With r2SCAN+rVV10 on rescaled PBEsol geometries, we obtain for cleavage through a sheet of Al on Fe sites in the (100) plane of Fe (space group Im-3m) (3.22 Al per nm² or 1 per 4 primitive cells of the plane, neutral cell, cut between atomic planes 1.39 Å apart) (remark: not checked against measurements) a peak tensile stress in unrelaxed cleavage, approximated by the stress at PBEsol's peak-stress opening of 31.1 GPa.